* niobium at the Σ5 (310)[001] symmetric tilt grain boundary in bcc molybdenum, on the most open Mo site of the GB, 1 solute/0.78 nm²: r2SCAN (remark: this method missed its lab check) segregation energy from a substitutional site in bulk Mo (negative if bound) -0.09 eV